Calculated properties

Within PET-OMat-S (machine-learned potential), NaMgGa2Ge2 in P3m1 is found to have an enthalpy of formation of -0.09 eV/atom. delta′-NbN in P63/mmc was studied in DFT-PBE (remark: without LO-TO splitting), where its ω_max(Γ) equals 639 cm⁻¹. NbWSe4 in No. 187 (same cell size and shape as NbWS4) was studied in DFT-PBEsol, where its near-Fermi-level density of states (DOS, window half-width ≈ 0.2 eV) equals 0.458 states/eV per atom. Ge2TeSe in No. 26 (+2.4% equibiaxial strain in (001)) was studied in GW (G₀W₀@PBE), where its calculated energy band gap equals 0.93 eV.